Simulation summary

Calculations on TaTiMoPt [I4/mmm] with r2SCAN+SOC (remark: doubtful: it includes the strain energy of another functional's geometry) yield an enthalpy of mixing ΔH_mix from the P4/mmm end members Ti2MoPt and Ta2MoPt of -23.54 meV per atom.